DFT results

Compound	Space group	Case	Theory	Remark	Result
InGaZnO4 (amorphous, low density, 5.53 g/cm³)	-	H atom (of a hydroxyl; nearest O at 0.967 and 2.46 Å; its O has Ga at 1.98 Å (which has 5 O), Zn at 2.04 Å (5 O), Ga at 2.26 Å (5 O)) at interstitial H (charge +1; as a hydroxyl; nearest metals Zn at 2.4 Å, Ga at 2.6 Å, Ga at 2.6 Å, In at 3.1 Å and Zn at 3.2 Å)	HSE06 on r2SCAN geometries	such values missed their lab check, which had only other elements; a learned potential made the glass	C_Q (e²qQ/h) of ²H 0.300 MHz; electric field gradient asymmetry parameter 0.03
CH4 adsorbed on hydroxylated m-HfO2(-111), 2.3 terminal + 2.3 bridging OH nm⁻²	-	adsorbed as the whole molecule, 0.76 per square nanometre	r2SCAN+rVV10	-	q_ads (Bader, net) 0.00 e; adsorption-induced vacuum level shift -0.09 eV
bixbyite In2O3	Ia-3	Ga on In's site next to a vacancy of In, charge 0, spin 1/2, on the In site with 6 O at a mean 2.19 Å and the In site with 6 O at a mean 2.19 Å, about C1 symmetry, nucleus: Ga with 5 O at 1.88 to 2.12 Å, part of the defect, 3.3 Å from the atom with the most spin	HSE06	the isotropic part lacks core polarization	isotropic hyperfine parameter a(⁶⁹Ga) -1.52 MHz; anisotropic part (A∥ − a_iso)/2 of the ⁶⁹Ga hyperfine interaction 0.30 MHz
substitutional Ge on one Si site 4.4 Å below the Si-terminated (112) surface of tetragonal MoSi2	-	-	rev-vdW-DF2	-	perpendicular height of germanium measured from the outermost atoms of the clean surface -4.33 angstrom; off-center displacement of Ge 0.03 angstrom; nearest Ge–Mo separation 2.62 angstrom; nearest Ge–Si separation 2.65 angstrom; atoms-in-molecules (AIM) charge of germanium -0.15 e; max. host atom displacement 0.08 angstrom
Si(100)-(2×1), with one OH and one H on each dimer, and every OH on the same side of the row	-	reaction O-H* + InMe3 → O-InMe2* + CH4 (first ligand exchange), 1.18 nm² cell	HSE06-D3(BJ)//r2SCAN+rVV10	r2SCAN+rVV10 missed its lab check on barriers	transition-state energy above the adsorbed reactants 0.68 eV; energy of the activated complex with the isolated reactants taken as zero -0.24 eV; Ea,rev (from adsorbed products) 1.69 eV; overall Ea (max. rise from any state to a later state, incl. desorption) 0.68 eV
pair of neutral In and W atoms in vacuum	-	ΔE = E_pair − ΣE_atom, lowest electronic state identified	scalar-relativistic MP2	not checked against measurements; lacks spin-orbit coupling, which matters here; less sure, as one determinant describes the pair poorly	interaction energy at a separation of 1.8 Å 9.258 eV
gaseous HfF2⁺	-	doublet, cation of: hafnium difluoride	ωB97X-D3(BJ)	-	q_Hirshfeld(Hf) 1.34 e; Hirshfeld atomic charge of each F -0.17 e; Hirshfeld atomic spin population of hafnium 0.98; Hirshfeld spin population ρ_spin of each F 0.01
amorphous indium gallium zinc oxide with an atomic ratio of In:Ga:Zn = 5:1:3	-	Zn atom (bonded to 4 O at 1.91 to 2.08 Å), undefected host, quenched structure no. 1	LAK on r2SCAN geometries	such values missed their lab check; a learned potential made the glass	C_Q (e²qQ/h) of ⁶⁷Zn 11.6 MHz